Computed values

r2SCAN run on orthorhombic V3CP (Cmcm) finished: atomic volume = 11.2 A^3/atom
r²SCAN+rVV10 run on rhombohedral ZnInAsSe (R3m) finished: atomic volume = 25.5 A^3/atom
r2SCAN run on tetragonal ZrMn4Ga4Al4 (I4/mmm) finished: atomic volume = 15.0 A^3/atom
HSE06 run on monoclinic CdBr (C2/m) finished: atomic volume = 36.5 A^3/atom